Computed values

## O3 adsorbed on the hydroxylated monoclinic ZrO2 (001) surface (7.5 bridging OH/nm²), coverage 0.93 per nm², intact
rev-vdW-DF2//r2SCAN+rVV10 results
remark: not checked against measurements
adsorption energy, negative when adsorption is favourable: -0.55 eV

## CH4/C54-TiSi2(111) (Si termination, CH3 precoverage 10.3 nm⁻²), 1.36 nm² cell
r2SCAN+rVV10//rev-vdW-DF2 results
remark: the same calculation in rev-vdW-DF2 missed its lab check on clean surfaces; the surface itself rearranges; the layer rearranges into a lower form than its reference; the layer has a lower arrangement that the search missed; may include a further rebuilding of the surface
surface binding energy of the adsorbate, Eb (negative if bound): -0.15 eV
coverage-induced change in adsorption energy from the clean surface (positive if weaker): -0.02 eV

## HCHO adsorbed on the Rh (100) facet
optB88-vdW//rev-vdW-DF2 results
remark: the same calculation in rev-vdW-DF2 missed its lab check
surface binding energy of the adsorbate, Eb (negative if bound): -1.44 eV
formation energy w.r.t. CH4(g) + H2O(g) + H2(g): 0.83 eV

## H2O2 on Ir(111) + 2.5 Me-amd/nm² precoverage, 1.61 nm² cell, Me-amd: N,N'-dimethylacetamidinate
RPBE//rev-vdW-DF2 results
remark: the same calculation in rev-vdW-DF2 missed its lab check on clean surfaces
surface binding energy of the adsorbate, Eb (negative if bound): -0.42 eV